Calculated properties

Q: What does LAK on r²SCAN geometries give for an O atom (bonded to 1 In, 1 Ga and 2 Zn; 3.09 Å from the defect) at an O vacancy (charge +2; the missing O was bonded to 2 In and 2 Zn; nearest metals In at 2.4 Å, Zn at 2.5 Å, Zn at 2.5 Å, In at 2.7 Å and Zn at 3.0 Å) in In-Ga-Zn oxide (amorphous, 5:1:3 metal atomic ratio) (remark: such values missed their lab check; a learned potential made the glass)?
A: The ¹⁷O quadrupolar coupling constant C_Q is 2.48 MHz.

Task: estimate the optB88-vdW//rev-vdW-DF2 result for the reaction HCHO(a) → CH$_2$(a) + O(a) on δ-Ni$_2$Si(100), Ni termination, b < a < c axis convention (remark: the same calculation in rev-vdW-DF2 missed its lab check).
Answer: forward activation barrier from the adsorbed reactant 0.65 eV and E$_{TS}$ − E(gas-phase reactant) -0.44 eV

Task: estimate the CCSD(T)//ωB97X-D3(BJ) result for the gas-phase dissociative electron attachment e⁻ + SnHBr → SnH + Br⁻ (remark: not checked against measurements).
Answer: thermodynamic threshold (T = 0 K) 0.00 eV

Q: What does r²SCAN ΔSCF on r²SCAN+rVV10 geometries give for a C atom (in C3H8Si; bonded to 3 H and Si; one of 2 alike) of reacted SiMe3Cl (split into C3H8Si (on N and Si), H (on N) and Cl (on Si)) on pristine (0001) facet of β-phase Si$_3$N$_4$ (0.67 nm⁻² coverage) (remark: its lab check passed, but had no case like this; the surface is metastable, as it has a lower form; other products may be lower)?
A: The C 1s XPS peak position on a binding-energy scale zeroed at the adsorbate-free surface's vacuum level and calibrated with one measured line is 289.40 eV.

Q: What does rev-vdW-DF2 give for SiClOC(CH$_3$)(CHC(CH$_3$)(O))(ads) → SiOC(CH$_3$)(CHC(CH$_3$)(O))(ads) + Cl(ads) on NiSi$_2$(111) (Si-terminated) (remark: this method missed its lab check)?
A: The forward activation barrier from the adsorbed reactant is 0.68 eV.

Task: estimate the ωB97M-V//ωB97X-D3(BJ) result for the gas-phase dissociative ionization e⁻ + 1-C4F8 → CF3CF2CFCF⁺ (rearranged) + F + 2 e⁻ (parent molecule: octafluoro-1-butene).
Answer: thermodynamic threshold (T = 0 K) 12.89 eV

Task: estimate the HSE06-D3(BJ)//r²SCAN+rVV10 result for the reaction O-Hf(C5H5)(NMe2)2* + H2O2 → O-Hf(C5H5)(NMe2)(OOH)* + HNMe2 (co-reactant's ligand exchange; following O-H* + HfCp(NMe2)3 → O-Hf(C5H5)(NMe2)2* + HNMe2; the grafted Hf is bonded to one O of the surface) on α-cristobalite SiO$_2$(101) surface with a single-silanol density of 4.9 nm⁻² (A = 1.63 nm² per surface cell) (remark: not checked against measurements).
Answer: energy of adsorption before reaction, with negative values for bound states -0.73 eV, ΔE$_{rxn}$ from the separated reactants to the separated products -0.57 eV, energy of reaction from isolated reactants to isolated products, at the best site identified -0.82 eV, reaction energy to the adsorbed product state, referenced to the separated reactants, before desorption -1.11 eV and product desorption energy 0.54 eV

Q: What does DFT-HSE06 give for an O vacancy near the interface of amorphous HfO2 on amorphous SiO2 (0.3 Å into the amorphous HfO2 from interface 1, at a site bonded to 1 Hf + 1 Si) (remark: one site in one model; shallow levels aren't counted; a lower structure may be missing)?
A: The stable charge state q at E$_F$ = E$_V$ (amorphous HfO$_2$) is 2 e and the stable charge state with the Fermi level at the conduction band minimum of a-HfO$_2$ is 0.00 e.

Task: estimate the rev-vdW-DF2 result for SiCl4 adsorbed on Si-terminated CoSi2(111).
Answer: longest Cl-Si bond length in the adsorbate 2.04 Å

Task: estimate the DFT-r2SCAN result for the Au vacancy on Au-terminated fluorite AuAl2(100) (ideal cut, lowest-energy termination) (remark: not checked against measurements; its lowest form is 2 × Au vacancy plus Au on Al's site plus Al adatom; a lower path may exist; this ideal face wouldn't be stable in equilibrium).
Answer: attempt frequency ν$_0$ from Vineyard's formula 2.1 THz and absolute value of the imaginary phonon frequency of the saddle-point configuration 3.1 THz

Task: estimate the DFT-r2SCAN result for a Ga atom (bonded to 4 O; 3.87 Å from the defect) at an O vacancy holding one H (charge +1; as H on metal; the missing O was bonded to 1 In and 2 Zn; nearest metals Zn at 1.8 Å, In at 2.0 Å, Zn at 3.0 Å, Zn at 3.1 Å and Ga at 3.1 Å) in In-Ga-Zn oxide (amorphous, 1:1:4 metal atomic ratio) (remark: not checked against measurements; a learned potential made the glass; without the cell's charged background, about 0.2 eV higher per unit of positive charge; with the core hole its sign may differ).
Answer: initial-state contribution to the Ga 1s binding energy shift from the average over Ga atoms in the defect-free film 0.02 eV and initial-state Ga 1s core-level shift (CLS) from the same atom's binding energy in the pristine structure -0.11 eV

Task: estimate the DFT-PBEsol result for a He$_\text{i}$ center in wurtzite AlN (in the lowest-lying minimum on its diffusion path) (remark: not checked against measurements).
Answer: algebraically smallest eigenvalue of P$_{ij}$, the elastic dipole tensor, in the 0 charge state (positive if the crystal expands) 3.2 eV, P$_2$ (q = 0), elastic dipole tensor eigenvalue with P$_1$ ≤ P$_2$ ≤ P$_3$ (positive for expansion) 4.2 eV and largest eigenvalue of the defect force-dipole tensor at charge 0 (positive when the defect expands the lattice) 4.2 eV